Calculated properties

Q: What does DFT-HSE06 give for ordered Ta₁.₅Nb₂.₅Au (space group Amm2, #38)?
A: The calculated band gap is 0.00 eV.

Q: What does DFT (LDA) give for Si₃C (space group P4̄m2, #115) (+1.6% equibiaxial strain in (001))?
A: The calculated band gap is 0.00 eV.